With hybrid DFT (HSE06), we obtain for a nearest-neighbor Li$_\text{Mg}$–Ti$_\text{Mg}$ pair in MgO (magnesia) (charge 0, spin 1/2, about Cs symmetry, nucleus: O with 1 Ti at 2.09 Å and 5 Mg at 2.12 to 2.13 Å, 2.09 Å from the atom with the most spin, mean of 2 alike) a ¹⁷O principal hyperfine coupling constant (smallest in magnitude) of 4.61 MHz, an intermediate-magnitude principal value of the ¹⁷O hyperfine tensor of 5.10 MHz, an oxygen-17 hyperfine interaction tensor eigenvalue farthest from zero of -7.01 MHz and a core-polarization contribution to the ¹⁷O isotropic hyperfine coupling constant of 1.88 MHz.